r2SCAN meta-GGA gives a Ga atom (bonded to 4 O; 3.65 Å from the defect) at an O vacancy holding one H (charge -1; as H on metal; the missing O was bonded to 2 Ga and 2 Zn; nearest metals Ga at 1.8 Å, Zn at 2.6 Å, Zn at 2.8 Å, Zn at 3.3 Å and Zn at 3.4 Å) in amorphous Ga-Zn oxide (Ga:Zn = 1:2) (remark: such values missed their lab check; a learned potential made the glass; metals trap two of the electrons, and in HSE06 such forms are almost never as stable as charge +1; includes a lasting rearrangement of the glass) a quadrupole coupling C_Q of ⁷¹Ga of 19.6 MHz and a field-gradient asymmetry η of 0.59.